Computed values

At the r2SCAN level, the point defect Al_i in corundum (Al2O3) (charge +3, atom: Al with 6 O at 1.85 Å and 2 Al at 2.31 Å, part of the defect) shows a Bader charge of Al (ground state) of 2.48 e and a change in the Bader charge of Al (from the perfect crystal) of -0.03 e.